DFT results

* AlH(CH$_{3}$)$_{2}$(ads) → Al(CH$_{3}$)$_{2}$(ads) + H(ads) on Al/Cu-terminated θ-CuAl$_{2}$(101): harmonic transition-state theory on rev-vdW-DF2 (remark: this method missed its lab check on barriers; it probably has a faster way to split) log10 of the rate constant of the forward reaction in s⁻¹ at 200 °C 12.5, log10 of the rate constant of the forward reaction in s⁻¹ at 300 °C 12.7, log10 of the rate constant of the forward reaction in s⁻¹ at 400 °C 12.9, base-10 logarithm of the per-site reverse rate constant in s⁻¹ at 300 °C and unit coverages 10.9, base-10 logarithm of the reactive sticking coefficient at 300 °C 0.0
* InP (indium monophosphide) in F$\bar{4}$3m, In-site Ga in the core of the 30° In-core Shockley partial, Burgers vector 1/6⟨112⟩, line along ⟨110⟩, glide plane (111), core structure: glide set, with its core atoms paired along the line, one defect per 16.7 Å of line: HSE06 on r²SCAN geometries (remark: the same calculation in r2SCAN missed its lab check in Si) dislocation binding energy of the defect with charge 0, positive if attractive 0.14 eV